DFT results

Cs2HgPuCl6 (space group Pmmn) | r²SCAN+rVV10 | average QTAIM charge of Cs 0.90 e | average QTAIM charge of Hg 0.09 e | average QTAIM charge of Pu 2.21 e | average QTAIM charge of Cl -0.68 e